zircon (ZrSiO4), substitutional chromium on the zirconium site; DFT-r2SCAN; shortest Cr–O separation, defect charge +2 1.93 Å; distance of the Cr atom from the lattice site, charge +2 0.00 Å; shortest Cr–O separation, defect charge +1 2.01 Å; distance of the Cr atom from the lattice site, charge +1 0.00 Å; shortest Cr–O separation, defect charge -1 1.99 Å; distance of the Cr atom from the lattice site, charge -1 0.38 Å